First-principles data

With r2SCAN on HSE06 geometries, we obtain for substitutional Tl in silicon (Si) (charge 0, spin 1/2, about C3v symmetry, nucleus: Si with 4 Si at 2.35 to 2.36 Å, 5.82 Å from the atom with the most spin, mean of 3 alike) (remark: probably depends on the cell's size; the isotropic part lacks core polarization) a Fermi-contact hyperfine coupling a for silicon-29 of -3.85 MHz and an anisotropic ²⁹Si hyperfine constant b (A∥ = a + 2b) of -1.63 MHz.